Computed values

Task: estimate the DFT-r2SCAN result for Pd2As (palladium arsenide) in Cmc21, #36.
Answer: compression modulus 126 GPa

Task: estimate the r2SCAN+rVV10 result for AgMg2InSe4 (silver magnesium indium selenide) in I-42m, #121.
Answer: effective mass of conduction electrons within the a–b plane 0.17 m0 and effective electron mass in the c direction 0.19 m0

Q: What does r2SCAN+U give for Sr2TiVO6 (strontium titanium vanadium oxide) in C2/m, #12?
A: The energy above the ground-state hull is 9 meV/atom and the crystallographic density Dx is 5.25 g/cm^3.

Q: What does DFT-r2SCAN give for ZrO2 (zirconium oxide) in Pnma, #62?
A: The single-crystal elastic constant C44 is 89.2 GPa, the single-crystal elastic constant C55 is 54.1 GPa and the single-crystal elastic constant C66 is 130 GPa.

Q: What does r2SCAN+rVV10 give for KPuSnTe3 in P21/m?
A: The size of the spin moment per plutonium atom with spin-orbit interaction included is 4.78 μB and the net spin magnetic moment including spin–orbit interaction is 4.87 μB per formula unit.

Q: What does DFT-r2SCAN give for CaAuSi (calcium gold silicide) in P63/mmc, #194?
A: The (ρλ)_max (worst transport axis) is 25.3 ×10⁻¹⁶ Ω m² and the spin polarization of the current is -14 %.

Q: What does r2SCAN+rVV10 give for Ca3AlSb3 in Pnma?
A: The electron DOS effective mass is 0.52 m0, the NC (300 K) is 9.5e+18 per cm³, the ΔE to next CB is 0.08 eV, the hole effective mass is 0.44 m0, the density of states effective mass of holes is 0.73 m0 and the effective density of states in the valence band at 300 K is 1.6e+19 per cm³.

Q: What does r2SCAN+rVV10 give for Y6AuTe2 (yttrium gold telluride) in Pnma, #62?
A: The net spin magnetic moment including spin–orbit interaction is 0.65 μB per formula unit.

Task: estimate the DFT-r2SCAN result for Hf2Rh3Zn2 intermetallic in C2/m, #12.
Answer: average QTAIM charge of Hf 1.71 e, average QTAIM charge of Rh -1.16 e and average QTAIM charge of Zn 0.04 e

Q: What does r2SCAN+rVV10 give for KMnThS3 in Cmcm?
A: The volume is 25.2 Å³ per atom.

Q: What does r2SCAN+rVV10 give for C16H19NO2S in P-1, #2?
A: The energy above the ground-state hull is 153 meV/atom, the cohesive energy is 4.80 eV/atom and the crystallographic density Dx is 1.38 g/cm^3.

Q: What does r2SCAN+rVV10 shifted to the HSE06 gap give for CsIn2Sn2Cl7 (cesium indium tin chloride) in Imm2, #44?
A: The refractive index n (λ → ∞) is 2.18, the clamped-ion dielectric permittivity ε(∞) is 4.74, the refractive index at 589 nm is 2.45, the long-wavelength birefringence is 0.041, the birefringence (λ = 589 nm) is 0.057 and the energy at which direct absorption first reaches 1 per micrometre is 2.26 eV.

Task: estimate the DFT-r2SCAN result for ScGeF7 in P21/m, #11.
Answer: crystallographic density Dx 3.80 g/cm^3

Q: What does DFT-HSE06 give for MgHfPt2Bi2 intermetallic in I-42d, #122?
A: The theoretical band gap Eg is 0.00 eV.

Q: What does DFT-r2SCAN give for Sc6Ag5Al intermetallic in Cmmm, #65?
A: The CIE 1976 lightness is 70, the a* value is 4, the colour coordinate b* is -1 and the C*ab is 5.

Q: What does r2SCAN+rVV10 give for Mn2TiS6 (manganese titanium sulfide) in C2/m, #12?
A: The density of states effective mass of holes is 1.0 m0, the effective density of states in the valence band at 300 K is 2.5e+19 per cm³ and the energy separation to the next valence band of the same spin is 0.00 eV.